When the reaction cyclo[CH2CH2CH2CHCH]* → cyclo[CH2CH2CHCHCH]* + H* on Mo/N-terminated β-Mo2N(001) is calculated with optB88-vdW//rev-vdW-DF2 (remark: not checked against measurements), the ΔE$_{rxn}$ (species adsorbed separately) is -0.29 eV.

We ran HSE06-D3(BJ)//r2SCAN+rVV10 with a ωB97M-V cluster correction on the etch step H(g) → H (on the site's neighbour Si), with the surface's Ge-Si parted (the first reaction of H• near the Si-Si back bond of (*GeH)(*Si)2SiH) on Si$_{0.5}$Ge$_{0.5}$(100)-2×1 with one H saturating the dangling bond of each dimer atom (near the site: one Si that starts bonded to Si at 2.35, Ge at 2.38, Ge at 2.40 and Ge at 2.41 Å, 1.22 nm² cell) (remark: not checked against measurements; one random arrangement of the alloy) and found that its reaction energy ΔE$_r$ (product relative to isolated reactants) is -1.15 eV.

We ran RPBE//r2SCAN+rVV10 on the etch step (*O)SiF3 + *Si-F → *O-*Si + SiF4(g) (SiF4 leaving, with a neighbour's F; once the site has reacted with 1 HF) on α-quartz SiO$_2$(0001) with a surface F density of 9.7 nm⁻² (in-plane cell area of 1.44 nm²) (remark: not checked against measurements) and found that its ΔE$_r$ with products still adsorbed is 1.79 eV.

When the reaction TiCpCl* → Ti(Cp)* + Cl* on Si/Ti-terminated Ti5Si3(0001) is calculated with r2SCAN+rVV10//rev-vdW-DF2 (remark: this method puts whole depositions too far uphill; run without spin, with rev-vdW-DF2's change with spin added; the program warned about an electronic state), the ΔE$_{rxn}$ (species adsorbed separately) is -0.62 eV.

We ran optB88-vdW//rev-vdW-DF2 on the elementary step NH$_3$(ads) + I(ads) → NH$_2$(ads) + HI(ads) on the Al-terminated (100) surface of NiAl (remark: not checked against measurements) and found that its ΔE$_{rxn}$ (species adsorbed separately) is 1.38 eV.

When the etch step (*N)2SiF2 + HF(g) → (*N)SiF3 + *NH (HF breaking the Si-N back bond; once the site has reacted with 1 HF; the site also has a dative bond to *NH2) on β-Si$_3$N$_4$(0001) with surface group densities of 6.0 nm⁻² for OH and 6.0 nm⁻² for NH (in-plane cell area of 1.50 nm²) is calculated with r2SCAN+rVV10 (remark: not checked against measurements; other bonds change too; the surface is metastable, as it has a lower form), the E(product) − E(separated reactants) at the best site found is -1.81 eV.

We ran r2SCAN+rVV10//rev-vdW-DF2 on the decomposition of surface-bound Al(CH$_3$)$_2$ to surface-bound Al(CH$_3$) and CH$_3$ on aluminum-terminated Ni$_2$Al$_3$(10-11) (remark: this method puts whole depositions too far uphill) and found that its ΔE$_{rxn}$ (species adsorbed separately) is -0.61 eV.

When the reaction MoCp2* + O* → Mo(cyclo[CCHCHCHCH])(Cp)* + OH* on Mo(111) is calculated with optB88-vdW//rev-vdW-DF2 (remark: this method puts whole depositions too far uphill; an adsorbate's ring lies on the surface, and has nearly left its metal), the ΔE$_{rxn}$ (species adsorbed separately) is 0.24 eV.

We ran ωB97M-V//r2SCAN+rVV10 on the etch step *Ga + *OH + HBr(g) → *Ga-Br + H2O(g) (HBr turning OH into H2O) on GaN(0001) with a mixed termination of 75% Ga–OH and 25% Ga–H$_2$O (cell area 1.05 nm²) (remark: not checked against measurements; the polar slab has an unscreened field; the surface is metastable, as it has a lower form) and found that its reaction energy ΔE = E(separated products) − E(separated reactants), best site found is -0.71 eV.

We ran PBE0-D3(BJ) on r2SCAN+rVV10 geometries on the reaction Si-N + HCl → Si-Cl + H-N of one molecule with one Si-N bond in Si$_{52}$N$_{56}$H$_{16}$ supercell representing Si-rich amorphous SiN:H with 13 at% H (at one 1.73 Å bond picked as typical, with the attacked Si bonded to 1 H, 2 N and 1 Si, and the leaving N to 3 Si at angles of 108° and 127° to the bond) (remark: the same calculation in r2SCAN+rVV10 missed its lab check on reaction energies; the glass is a bond-switching model; the attacked bond doesn't fully break) and found that its net reaction energy E$_{rxn}$ (reference: molecule in vacuum and empty glass matrix, negative values favorable) is 0.79 eV.

We ran RPBE//rev-vdW-DF2 on N$_2$O* → NO* + N* on Ru(0001) already carrying 5.9 × 10¹⁴ CH$_3$/cm² (A = 1.02 nm²) (remark: not checked against measurements) and found that its ΔE$_{rxn}$ (species adsorbed separately) is -2.00 eV.

When the reaction F* + H* → HF(g) (recombinative desorption) at the two atoms of one dimer (Ge-F and Ge-H) on 2×1-reconstructed Ge(001), otherwise Cl-terminated (surface supercell of 2.56 nm²) is calculated with rev-vdW-DF2//r2SCAN+rVV10 (remark: not checked against measurements), the ΔE$_{rxn}$ (separated products) is 1.19 eV, the energy of reaction to the adsorbed products (desorption not included) is 0.62 eV and the E$_{des}$ of the gaseous product is 0.57 eV.

When the reaction Al-N + NH3 → Al-NH2 + H-N of one molecule with one Al-N bond in Al$_3$O$_3$N in non-crystalline form (at one 1.88 Å bond picked for a low transition state and for a low product, with the attacked Al bonded to 4 O and 1 N, and the leaving N to 4 Al at angles of 89°, 109° and 110° to the bond) is calculated with r2SCAN+rVV10 (remark: this method missed its lab check on reaction energies; a learned potential made the glass; other bonds change too; the search is unsure in glasses with a metal; the attacked bond doesn't fully break), the net reaction energy E$_{rxn}$ (reference: molecule in vacuum and empty glass matrix, negative values favorable) is -1.05 eV.

We ran HSE06-D3(BJ)//r2SCAN+rVV10 on the ligand transfer F* + BCl3 → Cl* + BFCl2, which hands Cl to a top La atom (originally bonded to 9 F; already with 1 Cl in place of as many F) on LaF3(0001) (1.33 nm² cell) (remark: not checked against measurements; other bonds change too) and found that its ΔE$_{rxn}$ (separated reactants → separated products) is -0.83 eV, its reaction energy to the adsorbed products, referenced to the separated reactants, excluding desorption is -1.26 eV and its desorption energy (E$_{des}$) of the gas-phase product is 0.43 eV.

We ran r2SCAN+rVV10//rev-vdW-DF2 on the surface reaction AlBr$_2$Cl* → AlBr$_2$* + Cl* on aluminum-terminated D023-ZrAl$_3$(110) (remark: this method puts whole depositions too far uphill) and found that its ΔE$_{rxn}$ (species adsorbed separately) is -0.05 eV.

We ran PBE0-D3(BJ) on r2SCAN+rVV10 geometries on the reaction Ta-N + NH3 → Ta-NH2 + H-N of one molecule with one Ta-N bond in amorphous Ta3N5 (at one 2.2 Å bond picked for a low transition state and for a low product, with the attacked Ta bonded to 6 N, and the leaving N to 3 Ta at angles of 94° and 172° to the bond) (remark: the same calculation in r2SCAN+rVV10 missed its lab check on reaction energies; a learned potential made the glass; other bonds change too; the search is unsure in glasses with a metal; the attacked bond doesn't fully break) and found that its net reaction energy E$_{rxn}$ (reference: molecule in vacuum and empty glass matrix, negative values favorable) is -0.94 eV.

We ran HSE06-D3(BJ)//r2SCAN+rVV10 with a ωB97M-V cluster correction on the etch step (*Si)SiF3 + Cl(g) → *Si• + SiClF3(g) (Cl• breaking the last Si-Si back bond; once the site has reacted with 2 F2) on dimer-reconstructed Si(100)-(2×1) surface with each dimer atom capped by one F (cell area 1.18 nm²) (remark: not checked against measurements; its electronic state is in doubt; without the halogen atom's spin-orbit coupling) and found that its reaction energy to the adsorbed products, referenced to the separated reactants, excluding desorption is -2.80 eV.

When the reaction Al(CH3)2* → AlCH3* + CH3* (decomposition of an adsorbed fragment; the group's CH3 moves to a surface Ga atom that is bonded to its site, and its Al atom bonds to a surface Ga atom that is bonded to its site) at two bonded surface atoms (Ga-CH3 and Sb-Al(CH3)2) on GaSb (110) surface, otherwise clean (surface supercell of 1.58 nm²) is calculated with rev-vdW-DF2//r2SCAN+rVV10 (remark: not checked against measurements; the surface rearranged as it relaxed), the reaction energy (negative = exothermic) is 0.47 eV and the reaction energy for forming the product at the most favourable site found is 0.32 eV.

When the etch step *La + *OH + HF(g) → *La-F + H2O(g) (HF turning OH into H2O; once the site has reacted with 1 HF) on hexagonal La$_2$O$_3$(0001) with no adsorbates (in-plane cell area of 1.20 nm²) is calculated with rev-vdW-DF2//r2SCAN+rVV10 (remark: not checked against measurements; other bonds change too), the reaction energy E$_{rxn}$ (separated reactants to separated products, best of the sites sampled) is -0.77 eV.

When the reaction Zr(N(CH3)2)3(Cp)* → Zr(CH3NCH2)(N(CH3)2)2(Cp)* + H* on Si-terminated ZrSi2(021) (axes c < a < b) is calculated with r2SCAN+rVV10//rev-vdW-DF2 (remark: this method puts whole depositions too far uphill), the ΔE$_{rxn}$ (species adsorbed separately) is -1.28 eV.

We ran rev-vdW-DF2 on r2SCAN+rVV10 geometries on the reaction Si-OH + HBr → Si-Br + H2O of one molecule with one Si-OH bond in SiO$_2$ (amorphous, Si:OH = 6:1, model formula Si$_{36}$O$_{75}$H$_6$) (for cleavage of one typical Si–O bond of length 1.61 Å, Si center bound to 4 O, departing O bound to 1 H and 1 Si, Si–O–H angle 121°) (remark: the same calculation in r2SCAN+rVV10 missed its lab check on reaction energies; the glass is a bond-switching model; includes a lasting rearrangement of the glass) and found that its net reaction energy (zero at infinitely separated molecule and glass, byproduct evolved as free gas, exothermic negative) is 0.65 eV.

We ran optB88-vdW//rev-vdW-DF2 on the formation of SiN(C(CH$_3$)(NCH(CH$_3$)$_2$))(CH(CH$_3$)$_2$)* and I* from SiIN(C(CH$_3$)(NCH(CH$_3$)$_2$))(CH(CH$_3$)$_2$)* on the CoSi$_2$(110) surface terminated by Co and Si atoms (remark: not checked against measurements) and found that its ΔE$_{rxn}$ (species adsorbed separately) is -0.80 eV.

When the reaction RhCl2* → RhCl* + Cl* on Al/Rh-terminated RhAl(110) precovered with 7.9 CH per nm² (1.01 nm² cell) is calculated with RPBE//rev-vdW-DF2 (remark: this method puts whole depositions too far uphill; the surface itself rearranges; the search may have missed a lower arrangement of the layer), the ΔE$_{rxn}$ (species adsorbed separately) is 0.14 eV.

We ran rev-vdW-DF2 on the reaction Al(N(CH3)3)* → Al* + N(CH3)3* on Pt(111) (remark: this method puts whole depositions too far uphill) and found that its ΔE$_{rxn}$ (species adsorbed separately) is 0.60 eV.

When the ligand transfer F* + AlCl(CH3)2 → Cl* + AlF(CH3)2, which hands Cl to a top Ga atom (originally bonded to 5 F) on GaF$_3$(01-12), fivefold site (cell area 2.01 nm²) is calculated with RPBE//r2SCAN+rVV10 (remark: not checked against measurements; the ligand ends on another atom), the ΔE (most strongly bound state found → separated products) is 1.36 eV.

When acetylacetonate release Ir(C$_2$H$_4$)(acac)* → Ir(C$_2$H$_4$)* + acac* on iridium (100) (acac: acetylacetonate) is calculated with optB88-vdW//rev-vdW-DF2 (remark: this method puts whole depositions too far uphill), the ΔE$_{rxn}$ (species adsorbed separately) is -0.18 eV.

When the reaction Si-C + H2S → Si-SH + H-C of one molecule with one Si-C bond in amorphous SiOCN with 11% H (modelled as Si40O40N18C10H14) (at one 1.88 Å bond picked as typical, with the attacked Si bonded to 2 O, 1 N and 1 C, and the leaving C to 4 Si at angles of 105°, 111° and 122° to the bond) is calculated with rev-vdW-DF2 on r2SCAN+rVV10 geometries (remark: the same calculation in r2SCAN+rVV10 missed its lab check on reaction energies; the glass is a bond-switching model), the net reaction energy E$_{rxn}$ (reference: molecule in vacuum and empty glass matrix, negative values favorable) is 0.92 eV.

We ran r2SCAN on r2SCAN+rVV10 geometries on the reaction Sc-O + HF → Sc-F + H-O of one molecule with one Sc-O bond in Sc$_2$O$_3$ in non-crystalline form (low-product bond of 2.11 Å, the attacked Sc in 6-fold O coordination, the leaving O in 4-fold Sc coordination at 101°, 104° and 113° to the bond) (remark: the same calculation in r2SCAN+rVV10 missed its lab check on reaction energies; a learned potential made the glass; other bonds change too; the search is unsure in glasses with a metal; the molecule falls apart with no barrier; the attacked bond doesn't fully break) and found that its net reaction energy E$_{rxn}$ (reference: molecule in vacuum and empty glass matrix, negative values favorable) is -1.76 eV.

We ran optB88-vdW//rev-vdW-DF2 on the reaction Ta((CH3)3CN)(HN(CH3)2)(NH2)* → Ta((CH3)3CN)(NH2)* + HN(CH3)2* on N-terminated ε-TaN(10-11) (remark: this method puts whole depositions too far uphill) and found that its ΔE$_{rxn}$ (species adsorbed separately) is -0.45 eV.

We ran r2SCAN+rVV10//rev-vdW-DF2 on the formation of RuCl(CO)$_3$* and CH$_3$CH(CH$_2$)CH$_3$* from Ru(CH$_3$CH(CH$_2$)CH$_3$)Cl(CO)$_3$* on RuAl(110) terminated by both Al and Ru atoms (remark: this method puts whole depositions too far uphill; a ligand is bound by another atom than usual; the slab's lower magnetic state isn't used) and found that its ΔE$_{rxn}$ (species adsorbed separately) is -0.48 eV.

We ran r2SCAN+rVV10//rev-vdW-DF2 on CH3C(O)CHCCCH(ads) → CH2C(O)CHCCCH(ads) + H(ads) on the Rh(100) surface (remark: not checked against measurements) and found that its ΔE$_{rxn}$ (species adsorbed separately) is -0.29 eV.

We ran rev-vdW-DF2 on r2SCAN+rVV10 geometries on the reaction Si-CH3 + CH3OH → Si-OCH3 + CH4 of one molecule with one Si-CH3 bond in porous organosilicate glass (SiCOH) with a CH3:Si ratio of 2:3 (Si$_{27}$C$_{18}$O$_{45}$H$_{54}$ model) (one typical bond, r = 1.84 Å, θ(Si–C–X) = 109°/111°/112°, nearest neighbors of attacked Si: 3 O and 1 C, of leaving C: 3 H and 1 Si) (remark: the same calculation in r2SCAN+rVV10 missed its lab check on reaction energies; the glass is a bond-switching model) and found that its net reaction energy (zero at infinitely separated molecule and glass, byproduct evolved as free gas, exothermic negative) is -1.17 eV.